{"compound": "clean CoSi2(111) with the surface stacking sequence Si/Co/Si", "system": "surface Co atom (bonded to 7 Si, and to Ti of the adsorbate; 0.6 Å below the adsorbate-free surface's top heavy atom) beside intact adsorbed Ti(NMe2)4, coverage 0.91 per nm²", "method": "r2SCAN ΔSCF on r2SCAN+rVV10 geometries", "remark": "its lab check passed, but had no case like this", "Co 2p3/2 binding energy shift relative to the substrate peak [eV]": -0.19, "initial-state contribution to the Co 2p3/2 core-level shift relative to the substrate peak [eV]": -0.11, "final-state contribution to the Co 2p3/2 core-level shift relative to the substrate peak [eV]": -0.08}
{"compound": "t-ZrO2:Nd (P42/nmc) with 18.8% Nd on the cation sublattice and 4.69% charge-compensating V_O on the O sublattice", "system": "stress-free, one quasi-random Zr26Nd6O61 cell", "method": "HSE06 on r2SCAN+rVV10 geometries", "remark": "the same calculation in r2SCAN+rVV10 missed its lab check; the tetragonal cell is distorted, and is tetragonal only on average; nearer to cubic than to tetragonal", "energy relative to the m-phase [meV per formula unit]": -68.3}
{"compound": "titanium nitride (TiN)", "space_group": "Fm-3m", "system": "free-standing 1.48 nm thick (100) film, 7 atomic layers, 300 K, current along [001]", "method": "DFT (r2SCAN)", "remark": "not checked against measurements", "ballistic conductance per unit width at E − EF = -0.2 eV [G₀/nm]": 19.8, "ballistic conductance per unit width at E − EF = -0.1 eV [G₀/nm]": 20.9, "ballistic conductance per unit width at E − EF = +0.1 eV [G₀/nm]": 23.6, "ballistic conductance per unit width at E − EF = +0.2 eV [G₀/nm]": 24.7}
{"compound": "gas-phase dissociation iPrNH2 → (CH3)2CNH2 + H", "system": "parent molecule: isopropylamine", "method": "ωB97M-V//ωB97X-D3(BJ)", "remark": "not checked against measurements", "bond strength (BDE, 0 K) [eV]": 3.80}
{"compound": "Al(CH3CH(CH2)CH3)3/IrAl(110) (Al/Ir-terminated)", "method": "r2SCAN+rVV10//rev-vdW-DF2", "remark": "the same calculation in rev-vdW-DF2 missed its lab check on binding energies", "harmonic ΔG_ads at 200 °C, 10 Pa [eV]": -0.69, "harmonic ΔG_ads at 300 °C, 10 Pa [eV]": -0.37, "harmonic ΔG_ads at 400 °C, 10 Pa [eV]": -0.06}
{"compound": "amorphous InGaZnO4 (cooled at 3 K/ps)", "system": "Zn atom (bonded to 5 O; 3.21 Å from the defect) at an O vacancy (charge +2; the missing O was bonded to 2 Ga and 1 Zn; nearest metals Ga at 1.9 Å, Zn at 1.9 Å, Ga at 2.0 Å, Zn at 3.2 Å and Zn at 3.3 Å)", "method": "HSE06 on r2SCAN geometries", "remark": "such values missed their lab check; a learned potential made the glass", "⁶⁷Zn C_Q [MHz]": 19.2}
{"compound": "(Mg, W)-codoped w-AlN with Mg on 37.5% and W on 12.5% of cation sites", "system": "stress-free, one quasi-random Al24Mg18W6N48 cell", "method": "hybrid DFT (HSE06)", "static relative permittivity εr normal to c at constant strain": 9.79, "static dielectric constant parallel to c at constant strain, ε∥^S": 15.59}
{"compound": "amorphous oxide of In and Zn in the atomic ratio 1:5", "system": "O atom (bonded to 1 In and 3 Zn; 2.91 Å from the defect) at interstitial H (charge -1; as H on metal; nearest metals Zn at 1.6 Å, Zn at 1.7 Å, Zn at 2.4 Å, Zn at 2.6 Å and Zn at 3.1 Å)", "method": "DFT (r2SCAN)", "remark": "not checked against measurements; a learned potential made the glass; usually not the lowest form at this charge; without the cell's charged background, about 0.2 eV higher per unit of positive charge; with the core hole its sign may differ", "ΔEB(O 1s, initial state) with respect to the pristine-film O average [eV]": -0.18, "ΔEB(O 1s, initial state) with respect to the same site in the defect-free cell [eV]": -0.06}
{"compound": "W(110) (clean surface)", "system": "reaction [C4H7O]* + MoO2Cl2 → Cl* + [C4H7O]MoO2Cl* at a full inhibitor layer of butanal (bound by butanal → C4H7O* + ½ H2; 4.0 per nm²), 1.48 nm² cell", "method": "optB88-vdW//r2SCAN+rVV10", "remark": "not checked against measurements; a higher saddle may lie on the way", "transition-state energy referenced to the reactants at infinite separation [eV]": -0.22, "activation barrier relative to the adsorbed state [eV]": 1.14}
{"compound": "3C polytype of SiC (F-43m) in which indium substitutes for 0.926% of the silicon atoms (4.5×10²⁰ dopants per cm³)", "system": "periodic array of neutral dopants, at the undoped r2SCAN lattice, no spin-orbit coupling", "method": "TASK on r2SCAN geometries", "remark": "not checked against measurements; its carriers are neither clearly free nor bound; the valence band edge is ill-defined", "ΔE_VBM (doped − undoped, lowest sublevel, minority spin) [eV]": -0.146, "minority-spin spectral weight of the lowest level of the split valence band edge [%]": 39, "shift due to doping of the second-lowest minority-spin level arising from the splitting of the valence band maximum (VBM) [eV]": 0.128, "minority-spin spectral weight of the second-lowest level of the split valence band edge [%]": 59}
{"compound": "substitutional Cu on Sc sites at the Σ5 (310)[001] STGB in L1₂ Al3Sc", "system": "0.95 solute atoms per nm²", "method": "PBEsol + Landauer transport", "remark": "the same calculation in r2SCAN missed its lab check on pure metals' clean boundaries; may not be converged", "added area-specific resistance vs. the undoped boundary [fΩ m²]": 0.31, "resistance–area product (RA) [fΩ m²]": 2.07, "mean reflection coefficient for electrons [%]": 54.6, "Landauer conductance per unit area [×10¹⁵ S/m²]": 0.2639}
{"compound": "gas-phase dissociative electron attachment e⁻ + Zr(NEtMe)4 → Zr(NEtMe)3⁻ + NEtMe", "method": "B2GP-PLYP-D3(BJ)//ωB97X-D3(BJ)", "remark": "not checked against measurements", "thermodynamic threshold energy at 0 K [eV]": 3.73}
{"compound": "clean monoclinic HfO2(-111) surface", "system": "ligand transfer O* + BBr3 → O-BBr2* + Br*, which hands Br to a top Hf atom (originally bonded to 6 O), 1.31 nm² cell", "method": "r2SCAN+rVV10", "new Br–Hf bond length in the product [Å]": 3.07, "new B–O bond length in the product [Å]": 1.32}
{"compound": "bare Rh(111)", "system": "surface Rh atom (bonded to 9 Rh, and to N of the adsorbate; 0.1 Å above the adsorbate-free surface's top heavy atom; one of 3 alike) beside intact adsorbed benzotriazole, coverage 1.01 per nm²", "method": "PBEsol ΔSCF on r2SCAN+rVV10 geometries", "remark": "its lab check passed, but had no case like this", "Rh 3d5/2 XPS peak position on a Fermi-referenced binding-energy scale calibrated with one measured line [eV]": 306.94, "Rh 3d5/2 binding energy shift relative to the substrate peak [eV]": -0.28}
{"compound": "AlFI2* dissociation to AlFI* + I* on the CoAl(110) surface exposing both Al and Co", "method": "harmonic transition-state theory on rev-vdW-DF2", "remark": "this method missed its lab check on barriers; a bond is so stretched that an adsorbate may be little more than its pieces", "lg(k_rev/s⁻¹) at 300 °C, site-normalised, unit coverages": 7.1}
{"compound": "[PdCl2(H2O)2] in water", "system": "square planar, singlet", "method": "B3LYP-D4/C-PCM with 12 explicit outer waters", "average first-shell Pd–Cl distance [Å]": 2.316, "mean bond length ⟨Pd–Ow⟩ [Å]": 2.085, "number of H-bonds donated to outer-shell waters": 4, "number of H-bonds accepted by the solute from the outer waters": 4}
{"compound": "CH2CHOH on Ru(0001)", "method": "detailed balance with unit sticking on optB88-vdW//rev-vdW-DF2", "remark": "the same calculation in rev-vdW-DF2 missed its lab check on binding energies", "log10 of the desorption rate constant in s⁻¹ at 200 °C": 3.0, "log10 of the desorption rate constant in s⁻¹ at 300 °C": 5.6, "log10 of the desorption rate constant in s⁻¹ at 400 °C": 7.4}
{"compound": "rhodium aluminide (RhAl)", "space_group": "Pm-3m", "system": "free-standing 2.95 nm thick (110) film, 14 atomic layers, 300 K, current along [1-10]", "method": "DFT (r2SCAN)", "remark": "not checked against measurements", "ballistic conductance per unit width at E − EF = -0.2 eV [G₀/nm]": 13.1, "ballistic conductance per unit width at E − EF = -0.1 eV [G₀/nm]": 13.1, "ballistic conductance per unit width at E − EF = +0.1 eV [G₀/nm]": 14.5, "ballistic conductance per unit width at E − EF = +0.2 eV [G₀/nm]": 16.6}
{"compound": "an isolated pair of neutral Zr and Pb atoms", "system": "lowest electronic state found, head-on collision, by centre-of-mass energy", "method": "scalar-relativistic Hartree-Fock", "remark": "not checked against measurements; lacks spin-orbit coupling, which matters here", "r_min at 1 eV [Å]": 2.347, "r_min at 3 eV [Å]": 2.187, "r_min at 10 eV [Å]": 1.901, "r_min at 30 eV [Å]": 1.600, "r_min at 100 eV [Å]": 1.271}
{"compound": "carbon (C)", "space_group": "Fd-3m", "system": "Cd_C, charge +1, 3 unpaired electrons, no free-carrier scattering, 1e20 defects/cm³", "method": "PBEsol (partly with r2SCAN force constants) + T-matrix and Boltzmann transport", "remark": "the same calculation in r2SCAN missed its lab check on dopants that give free carriers; leaves out scattering by the defect's spin or reorientation; from a small supercell, whose images affect the defect strongly", "drop in κ_lat at room temperature [%]": 79, "1/κ_defective − 1/κ_pristine at room temperature [m K/kW]": 1.6}
{"compound": "short-circuited IrO2(100)/ZrO2(001)/IrO2(100) capacitor with a polar Pca2_1 film and O-terminated electrodes", "system": "8 cation planes thick, rutile IrO2 strained to fit the film, single domain, polarization counted from cubic fluorite, polarity named as it started, at the interface that the polarization points toward", "method": "r2SCAN+rVV10", "remark": "not checked against measurements; the film didn't stay uniform, so its phase and any polarization are only the starting ones; an electrode reconstructed; an interface reacted; the film reconstructed here", "N_contacts/A for Zr(film)–Ir(electrode) [per nm²]": 15.0, "shortest distance from a film zirconium atom to an electrode iridium atom [Å]": 2.77, "average Zr(film)–Ir(electrode) contact distance [Å]": 3.37}
{"compound": "free-standing (-111) slab of monoclinic (P21/c) Hf0.5Zr0.5O2 with 5 cation layers", "system": "Hf and Zr in alternate planes, with 1 H2O taken up on each face per 44 Å² cell", "method": "r2SCAN+rVV10", "remark": "not checked against measurements", "E − E_ref (ref.: bulk monoclinic P21/c with isolated H2O at 0 K) [meV per cation]": 226.8}
{"compound": "Si(001)-(2×1)-Cl surface", "system": "reaction GeCl2(g) + Cl* → GeCl3* (insertion in a surface bond) at a surface Ge atom next to Ge, 2.36 nm² cell", "method": "r2SCAN+rVV10", "new Ge-Ge bond length in the product [Å]": 2.44, "length of the newly formed Ge-Cl bond in the product [Å]": 2.16}
{"compound": "Al on Mo's site in a stack of monoclinic HfO2(010) between Mo(110) electrodes", "system": "in the electrode's outer plane at interface 1, at a site bonded to 10 Mo + 1 O, 9.4×10¹³ per cm²", "method": "DFT-PBEsol", "remark": "one site in one model; only its sign was checked against measurements", "change in the barrier to electrons at the gate electrode (positive when the effective work function goes up) [eV]": 0.01}